DFT results

When a neutral Ir-on-Mn antisite in Hf3MnIr2 (P4/mmm) (24-atom cell) is calculated with WC, the density of states N(E) averaged over approximately EF ± 0.4 eV is 0.656 states/eV per atom.
When a neutral W vacancy (site 1 of 5) in W5AlN6 (P3m1) (48-atom cell) is calculated with HISS, the density of states N(E) averaged over approximately EF ± 0.4 eV is 0.382 states/eV per atom.
When Rh6SnSb (Fm-3m) is calculated with PBEsol, the density of states N(E) averaged over approximately EF ± 0.4 eV is 0.987 states/eV per atom.
When a Rh-for-Zr substitution in rock salt zirconium(IV) carbide (1/16 substitution) is calculated with r²SCAN+SOC, the density of states N(E) averaged over approximately EF ± 0.4 eV is 0.248 states/eV per atom.
When an Al-for-Ge substitution in filled skutterudite BaGe12Pt4 (x_Al = 4.17%) is calculated with HSE12s, the density of states N(E) averaged over approximately EF ± 0.4 eV is 0.406 states/eV per atom.
We ran PBEsol on tetragonal Fe4Pd5 (I4/mmm, tetragonal) and found that its density of states N(E) averaged over approximately EF ± 0.4 eV is 0.954 states/eV per atom, its spin polarisation near the Fermi level is -55.62 % and its largest local magnetic moment (spin contribution) is 2.978 Bohr magnetons.
When a Sn-for-Cr substitution in hexagonal CrMoN4Ta2 (P-6m2, hexagonal) (1/4 substitution) is calculated with PBEsol, the density of states N(E) averaged over approximately EF ± 0.4 eV is 0.401 states/eV per atom.
When a neutral Al vacancy (site 2 of 2) in Zn3Al2Sn3N8 (Pm) (32-atom cell) is calculated with LDA, the density of states N(E) averaged over approximately EF ± 0.4 eV is 0.252 states/eV per atom.